Compound  Space group  Functional  Remark  Formation energy [eV/atom]
HfZr2N3  P-6m2  MS2  -  -1.83
PdPtAgGa  I4/mmm, No. 139  HSE06  -  -0.57
NbCuB  P6̄2m, No. 189  MS1  doubtful: it includes the strain energy of another functional's geometry  -0.22
Ti3Zn2Ge  P4/mmm  SOGGA  -  -0.32